Computed values

formula & symmetry & case & theory & result \\
\hline
PtPd$_{3}$Ni$_{2}$Si$_{3}$ & Amm2 & - & PBEsol & V/N 13 Å^3/atom \\
GeSb$_{2}$Se$_{4}$ & - & two-dimensional crystal & rev-vdW-DF2 & lattice parameter along the a axis 3.988 Å; thickness between the outermost atoms 10.53 Å \\